Simulation summary

diffusion of the Al self-interstitial along the Σ3 (112)[1-10] symmetric tilt grain boundary in CsCl-type NiAl | DFT-PBEsol (remark: not checked against measurements; the defect's lowest form includes an antisite, and might come apart) | ΔE<sub>seg</sub> (reference: same defect in bulk NiAl, negative = segregation favored): -1.43 eV
diffusion of the Al vacancy along the coincidence interface of NiAl(110) with two sheets of graphene, 9:20 coincidence cell, 30° rotation, graphene strained 0.8% and -1.2% | r²SCAN+rVV10 (remark: the same calculation in r2SCAN missed its lab check; an idealized interface) | ΔE<sub>seg</sub> (reference: same defect in bulk NiAl, negative = segregation favored): 0.13 eV